crystal  space group  system  theory  ⁵⁷Fe Mössbauer isomer shift δ [mm/s]
LaFe₄Al₈  P1  element: Fe  r²SCAN, calibrated  0.19